Gadox (Gd2O2S)
functional: DFT (PBEsol)
net spin moment: 2.80 μB per atom

Cl3FRb2V (space group Immm, no. 71), +0.8% uniaxial strain along [001]
functional: r2SCAN meta-GGA
remark: not the ground state
net spin moment: 0.43 μB per atom

cesium neodymium oxide (CsNdO2) (space group R-3m, no. 166), at 2 GPa
functional: r²SCAN+SOC
net spin moment: 0.75 μB per atom

NiAu (space group P4/nmm), at 2 GPa
functional: rMS-RPBEl
net spin moment: 0.32 μB per atom